Calculated properties

Crystal; Space group; Case; Theory; Remark; Surface energy [J/m2]
Li7BiS2; P4_12_12; (100) face; r²SCAN+rVV10; -; 0.5
MgAl3SnN5; I-4; (100) face; r2SCAN; -; 2.6
Mg3Pt17Ga4; I4/mmm; (116) face; r2SCAN; -; 1.7
Mo3Ir; Pm-3n; (310) surface; r2SCAN; -; 3.0
ZnTeO4; P2_1/c; (11-1) face; r2SCAN; -; 0.9
NaAgF2; R-3m; (01-12) face; r2SCAN; -; 0.6
RuOsP4; P2/m; (101) face; r²SCAN+rVV10; -; 2.3
Co3Ni2Pd; C2/m; (10-1) face; r2SCAN; -; 2.0
LiCu15InB15S32; P1; (110) face; r2SCAN; -; 0.3
ZnWN2; P6_3mc; (10-15) face; r2SCAN; -; 2.3
TlAlAs2; I-42d; (100) face; r2SCAN; -; 0.6
CaSmAlSiO6; R3; (01-18) face; r2SCAN; -; 1.5
AgBiS2; P-3m1; (0001) surface; r²SCAN+rVV10; -; 0.1
Eu2B2O5; P2_1/c; (001) face; r2SCAN; -; 0.4
Ca3Al3NbSi2O14; P321; (10-10) face; r2SCAN; -; 1.1
Al8P6Te3; P3m1; (11-20) face; r2SCAN; -; 0.7
ScPtGa2; Cmcm; (041) face; r2SCAN; -; 1.5
Ca2PbZrO6; P2_1/c; (211) face; r2SCAN; -; 1.2
ScGe2; Cmcm; (111) face; r2SCAN; -; 0.9
H2SiCO; P-62m; (10-10) face; r²SCAN+rVV10; -; 0.1
Ca3SiO; R-3m; (10-11) face; r2SCAN; -; 1.0
NiSnP2S6; R3; (01-12) face; r²SCAN+rVV10; -; 0.2
Fe5Zn; P4/mmm; (001) face; r2SCAN; -; 1.8
Cr4ZrN5; C2/m; (101) surface; r2SCAN; -; 1.5
Ca3Ag8PdV16O48; P4; (101) face; r2SCAN; may be polar; 0.7
ScNiRh2B; P4/mmm; (111) face, no spin; r2SCAN; -; 2.3
Zr3Ni2Si3; Pnma; (102) surface, no spin; r2SCAN; -; 1.8
Ba3MgSi2O8; P-3; (11-21) surface; r2SCAN; -; 1.1
RbZr2Ir3Pd2Al2As2; P-3m1; (0001) face; r2SCAN; -; 0.4
antiperovskite Co3ZnN; -; (211) face; r2SCAN; -; 2.0
Rb5CoSe4; Cmc21; (010) surface; r²SCAN+rVV10; -; 0.3
La16SmIr15O48; P-1; (100) surface; r2SCAN; may be polar; 1.5